Within rMS-RPBEl, PuNTe in P4/nmm is found to have a DOS within ~0.4 eV of E_F of 1.685 states/eV per atom, a spin polarization near E_F of 71.97 % and a maximum spin magnetic moment on a single atom of 4.150 μB. A W_V^{0} center (site 2 of 6) in MoWV14 in Cmmm (calculated in a cell of 32 atoms) was studied in r2SCAN meta-GGA, where its DOS within ~0.4 eV of E_F equals 1.366 states/eV per atom. Within DFT (PBEsol), NbNiAs in Pnma is found to have a DOS within ~0.4 eV of E_F of 0.430 states/eV per atom. In2Ga2N3As in R3m was studied in r2SCAN meta-GGA, where its DOS within ~0.4 eV of E_F equals 0.065 states/eV per atom. Within HSE06 hybrid DFT, a neutral H interstitial in Nb8Pd in I4/mmm (27-atom cell) is found to have a DOS within ~0.4 eV of E_F of 0.664 states/eV per atom. Within rMS-RPBEl, Mg4Au2Ag3 in P-3m1 is found to have a DOS within ~0.4 eV of E_F of 0.266 states/eV per atom. Within mBEEF, 4Ha-TaSe2 is found to have a DOS within ~0.4 eV of E_F of 0.644 states/eV per atom. A neutral Ag vacancy (next to 11 Ag and 1 Sc) in ScAg8 in I4/mmm (27-atom cell) was studied in r2SCAN meta-GGA, where its DOS within ~0.4 eV of E_F equals 0.462 states/eV per atom. Within HSE06 hybrid DFT, Zn8Pd in I4/mmm is found to have a DOS within ~0.4 eV of E_F of 0.207 states/eV per atom. Within mTASK, TiAlCuS4 in Imma is found to have a DOS within ~0.4 eV of E_F of 0.090 states/eV per atom. Within HSE12s, SnIn6Au2 in P-3m1 (remark: doubtful) is found to have a DOS within ~0.4 eV of E_F of 0.279 states/eV per atom. GaNi4Fe3 in Fmmm was studied in HSE06 hybrid DFT, where its DOS within ~0.4 eV of E_F equals 0.364 states/eV per atom, its spin polarization near E_F equals -35.53 % and its maximum spin magnetic moment on a single atom equals 3.212 μB. Within r2SCAN meta-GGA, Ni substituting for Pt (next to 3 Co, 3 Cu and 6 Pt) in Co2Pt2Cu3 in R3m (25% Ni) is found to have a DOS within ~0.4 eV of E_F of 0.672 states/eV per atom, a spin polarization near E_F of -53.18 %, a total spin magnetic moment of the cell of 8.535 μB and a maximum spin magnetic moment on a single atom of 2.064 μB. A Ni_Cu center (12-fold site) in Cu4Hf3Si2 in P-62m (1 in every 12 substituted) was studied in DFT (PBEsol), where its DOS within ~0.4 eV of E_F equals 0.354 states/eV per atom. I substituting for Te in a sheet of GeTiTe3 (1 in 24) was studied in HSE06 hybrid DFT (remark: doubtful: the cells may be in different spin or electronic states, so their differences needn't come from the stated change), where its DOS within ~0.4 eV of E_F equals 0.269 states/eV per atom. A V_Se^{0} center in a sheet of PdPtTe3Se (calculated in a cell of 24 atoms) was studied in rVV10, where its DOS within ~0.4 eV of E_F equals 0.462 states/eV per atom. An Au_Ni center (next to 12 Al) in Al8Ni3 in C2/m (1 in every 9 substituted) was studied in DFT-LDA, where its DOS within ~0.4 eV of E_F equals 0.471 states/eV per atom. A S_P center in W3P in C2 (1 in every 8 substituted) was studied in r²SCAN+SOC, where its DOS within ~0.4 eV of E_F equals 0.580 states/eV per atom. Within r2SCAN meta-GGA, a Nb_Ta center in Pd6VTa in P4/mmm (1 in every 4 substituted) is found to have a DOS within ~0.4 eV of E_F of 0.409 states/eV per atom, a total spin magnetic moment of the cell of 9.144 μB and a maximum spin magnetic moment on a single atom of 2.255 μB. Zn substituting for Pd in SrPdAgGe2 in I-4m2 (1 in 5) was studied in DFT (PBEsol), where its DOS within ~0.4 eV of E_F equals 0.406 states/eV per atom. Within r2SCAN meta-GGA, a Pt_i^{0} center in Al2Pt2Ba in P4/nmm (calculated in a cell of 30 atoms) is found to have a DOS within ~0.4 eV of E_F of 0.480 states/eV per atom. A V_Pt^{0} center (next to 4 Cu and 4 Pt) in Cu5Pt5Ba2 in Pmmm (calculated in a cell of 24 atoms) was studied in vdW-DF3-opt2, where its DOS within ~0.4 eV of E_F equals 0.386 states/eV per atom. In2FeSe4 in I-42m was studied in r²SCAN+rVV10, where its DOS within ~0.4 eV of E_F equals 0.126 states/eV per atom, its spin polarization near E_F equals -98.51 % and its maximum spin magnetic moment on a single atom equals 3.436 μB. Within DFT (PBEsol), RhMg2Ca in Pnma is found to have a DOS within ~0.4 eV of E_F of 0.483 states/eV per atom.